GGA-PBEsol predicts that Ca2Ag8BiSb [P-4m2] has an atomic volume of 20.5 Å^3/atom.
r²SCAN gives a neutral Te vacancy in MgCd2S2Te [P3m1] (24-atom cell) a mean outward relaxation of the nearest neighbours around the defect of -0.349 Å and a maximum displacement of a host atom from its unrelaxed position of 0.621 Å.
HSE06+D3(BJ) predicts that trigonal Sn2PtS3Se3 [P3m1] has an E_f of -0.50 eV per atom.
optB88-vdW predicts that trigonal Ta2MoSi2C5 [P3m1] has a near-Fermi-level density of states (DOS, window half-width ≈ 0.4 eV) of 0.437 states/eV per atom.
HSE gives the (11-20) surface of Sc2BiTe [R-3m] (6.2 Å film) a calculated band gap of 0.00 eV.
HSEsol gives a (100)-oriented surface of tetragonal Nb8In [I4/mmm] (19.7 Å film) a near-Fermi-level density of states (DOS, window half-width ≈ 0.2 eV) of 0.827 states/eV per atom.
HSE06+D3(BJ) gives a neutral Br vacancy in NbOBrI2 [C2] (30-atom cell, from the pure elements) (remark: doubtful: it includes the strain energy of another functional's geometry) a defect formation enthalpy ΔHf of 2.87 eV.
HSE predicts that the (010) surface of BaRu2Ge2 [Fddd] (7.9 Å film) (remark: doubtful: it includes the strain energy of another functional's geometry) has a specific surface energy of 1.62 J m⁻².
HSE predicts that molybdenum on the rhodium site in L12 TaRh3 (1 in 24) (remark: doubtful: it includes the strain energy of another functional's geometry) has a substitutional energy of 1.46 eV.
r²SCAN predicts that a (110)-oriented surface of tetragonal MgSc2Zn [P4/mmm] (4.7 Å film) has an electron work function of 3.59 eV.
SCAN predicts that selenium on the chlorine site (next to 5 Ag and 1 Na) in tetragonal NaAg2Cl3 [I4/mmm] (1 in 15) (remark: doubtful: it includes the strain energy of another functional's geometry) has a substitutional energy of 1.74 eV.
SevenNet-l3i5 (machine-learned potential) gives tetragonal Fe9Se2S6 [I4/mmm] an atomic volume of 14.5 Å^3/atom.
r²SCAN predicts that monoclinic Ba4SrCaO6 [C2/m] has an average nearest-neighbor distance around Sr (CN = 6) of 2.633 Å and an average nearest-neighbor distance around Ca (CN = 6) of 2.543 Å.
HISS gives a (11-20)-oriented surface of rhombohedral MgCd3STe3 [R3m] (8.9 Å film) a calculated minimum direct band gap of 2.773 eV.
LDA predicts that arsenic on the phosphorus site (site 4 of 5) in monoclinic Ga4Al6P5Sb5 [Cm] (10% As) has a calculated energy of the lowest unoccupied state relative to the highest occupied state of 0.038 eV.
optB88-vdW gives In substituting for Al (site 2 of 3) in Sr2AuAg3Al4 [C222] (1 in 12) (remark: doubtful: it includes the strain energy of another functional's geometry) a substitutional energy of 0.06 eV.
HISS predicts that hexagonal NpI3 [P63/m] (remark: not the ground state) has a calculated band gap of 3.17 eV.
HSE predicts that indium on the cadmium site (site 4 of 7) in rhombohedral Cd7ZnS7Te [R3m] (1 in 21) has a calculated largest gap near EF of 0.501 eV and a calculated energy of the lowest unoccupied state relative to the highest occupied state of 0.000 eV.
r²SCAN predicts that a (11-20)-oriented surface of rhombohedral SrPbSe2 [R-3m] (8.7 Å film) has a VBM depth below vacuum of 4.54 eV.
HSE gives a (100)-oriented surface of tetragonal SrPdP [I41md] (6.3 Å film) a calculated band gap of 0.00 eV.
r²SCAN gives the neutral tellurium vacancy (next to 2 Ca and 4 La) in orthorhombic CaLa3Te4 [Cmmm] (32-atom cell) a mean outward relaxation of the nearest neighbours around the defect of -0.057 Å and a maximum displacement of a host atom from its unrelaxed position of 0.110 Å.
SOGGA predicts that tetragonal MgSc4Al5 [P4/mmm] (remark: doubtful: it includes the strain energy of another functional's geometry) has an E_f of -0.35 eV per atom.
HSE gives the neutral beryllium vacancy (site 1 of 2) in C14 Be2W [P63/mmc] (36-atom cell) a near-Fermi-level density of states (DOS, window half-width ≈ 0.4 eV) of 0.214 states/eV per atom.
HSE predicts that the (010) surface of Ta4CN [C2/m] (6.2 Å film) has a calculated band gap of 0.00 eV.
r2SCAN+D3(BJ)-ATM gives the neutral hafnium vacancy (next to 6 C) in trigonal Hf3Zr3C4N2 [P-3m1] (36-atom cell, from the pure elements) a defect formation enthalpy ΔHf of 8.34 eV.
r2SCAN+rVV10 gives a neutral Mo-on-Se antisite in MoVS2Se2 [P-6m2] (24-atom cell) (remark: doubtful) a near-Fermi-level density of states (DOS, window half-width ≈ 0.4 eV) of 0.376 states/eV per atom, a spin polarisation in the vicinity of the Fermi level of 7.41 %, a M_tot per cell of 3.784 Bohr magnetons and a highest spin moment of any atom of 2.229 Bohr magnetons.
PET-OMat-S (machine-learned potential) gives tetragonal Fe13Co2Ir [P4/mmm] a compression modulus of 157 GPa.
HSE gives a (101)-oriented surface of tetragonal Ga6Sn [P4/nbm] (7.1 Å film) a calculated band gap of 0.00 eV.
optB88-vdW predicts that a substitutional cadmium atom (site 1 of 2) in rhombohedral Zn [R-3m] (16.7% Cd) has a near-Fermi-level density of states (DOS, window half-width ≈ 0.4 eV) of 0.263 states/eV per atom.
LDA gives tetragonal LaCu2GeSi [I4mm] a near-Fermi-level density of states (DOS, window half-width ≈ 0.4 eV) of 0.271 states/eV per atom.
r²SCAN gives a (100)-oriented surface of tetragonal TaIr2Ga [I4/mmm] (6.0 Å film) a specific surface energy of 2.79 J m⁻².
HSE gives tetragonal Co2NiAl3 [P4/mmm] (remark: doubtful: it includes the strain energy of another functional's geometry) an E_f of -0.52 eV per atom.